Computed values

Compound, Symmetry, Case, Method, Result
magnesium tin phosphide MgSnP2, #122, temperature: 300, r2SCAN+rVV10, "lattice thermal conductivity along the most conductive direction at 300 K (BTE, r2SCAN) 20.36 W/m·K; mean κ_lat at 300 K with no phonon–isotope scattering (r2SCAN phonon BTE) 19.73 W/m·K; 4ph share of heat-carrying phonon scattering at T = 300 K in vdW-corrected r2SCAN 8.0 %; MFP below which phonons contribute 50% of κ_lat at 300 K (r²SCAN, BTE) 238.6 nm; κ_L along a at 300 K (BTE, r2SCAN) 17.86 W/m·K; component of the lattice thermal conductivity tensor along b at 300 K (DFT-r2SCAN, BTE) 17.86 W/m·K"
ScAsTe, #62, -, r2SCAN meta-GGA, "lattice thermal conductivity along the most conductive direction at 300 K (BTE, r2SCAN) 5.76 W/m·K"
CO2, I-42d, temperature: 300, r2SCAN meta-GGA, "lattice thermal conductivity along the most conductive direction at 300 K (BTE, r2SCAN) 132.69 W/m·K; mean κ_lat at 300 K with no phonon–isotope scattering (r2SCAN phonon BTE) 128.41 W/m·K; four-phonon (4ph) share of scattering among the phonons responsible for heat transport at 300 K from the Peierls–Boltzmann equation in r2SCAN 1.7 %; MFP below which phonons contribute 50% of κ_lat at 300 K (r²SCAN, BTE) 109.3 nm; κ_L along a at 300 K (BTE, r2SCAN) 125.26 W/m·K; component of the lattice thermal conductivity tensor along b at 300 K (DFT-r2SCAN, BTE) 125.26 W/m·K"
half-Heusler YNiBi, -, temperature: 300, r2SCAN meta-GGA, "lattice thermal conductivity along the most conductive direction at 300 K (BTE, r2SCAN) 7.40 W/m·K; mean κ_lat at 300 K with no phonon–isotope scattering (r2SCAN phonon BTE) 7.46 W/m·K; four-phonon (4ph) share of scattering among the phonons responsible for heat transport at 300 K from the Peierls–Boltzmann equation in r2SCAN 5.7 %; MFP below which phonons contribute 50% of κ_lat at 300 K (r²SCAN, BTE) 33.1 nm; κ_L along a at 300 K (BTE, r2SCAN) 7.40 W/m·K; component of the lattice thermal conductivity tensor along b at 300 K (DFT-r2SCAN, BTE) 7.40 W/m·K"